Compound  Symmetry  Method  Bulk modulus B [GPa]
monoclinic iron zinc boride Fe₃Zn₃B  Pm, #6  r²SCAN  99
triclinic copper tungsten oxide Cu₂WO₄  P-1, #2  r2SCAN+U+rVV10  74
triclinic titanium nitride Ti₈N₇  P-1, #2  r²SCAN  262
orthorhombic strontium tin iodide Sr₃SnI₂  Immm, #71  r2SCAN+rVV10  23
orthorhombic Nd₈SiO₄(AsO₄)₇  I222, #23  r²SCAN  129
cubic strontium cerium oxide SrCe₂O₄  Fd-3m, #227  r²SCAN  97
tetragonal CdInAlSnN₄  I-4, #82  r²SCAN  154
Sc7Pd39BeSn8Si  Imm2  GGA-PBEsol  152
tetragonal barium scandium selenide BaSc₃₁Se₃₂  P4/mmm, #123  r²SCAN  85
tetragonal Sc₁₀Zr₅Ru₁₀Ag₉Si  I4, #79  r²SCAN  136
rhombohedral Y₂Po₃  R-3m, #166  r²SCAN  19
orthorhombic silver gold germanide Ag₂AuGe  Pmmn, #59  r²SCAN  104
Nb7Ru6B8  P6/m  r²SCAN  291
triclinic rubidium vanadium oxide RbV₇O₁₆  P1, #1  r²SCAN  29
LaCeO2  R-3m  r²SCAN  130
tetragonal Ca₃Fe₂Hf₂SiO₁₂  I4₁/acd, #142  r2SCAN+U  131
marcasite FeTe2  Pnnm  r²SCAN  97
orthorhombic MnNi₂Pt₃ intermetallic  Cmmm, #65  r²SCAN  215
trigonal mercury telluride HgTe₄  P3₁21, #152  r2SCAN+rVV10  24
monoclinic lithium gadolinium iodide Li₃GdI₆  C2/m, #12  r²SCAN  13
Be2B2O5  Fdd2  r²SCAN  138
tetragonal yttrium hafnium tantalum germanide Y₂HfTa₂Ge₄  P4₁, #76  r²SCAN  134
rhombohedral SnGeO₃  R-3, #148  r2SCAN+rVV10  48
orthorhombic LiBiMgMoO₆  Pnma, #62  r²SCAN  55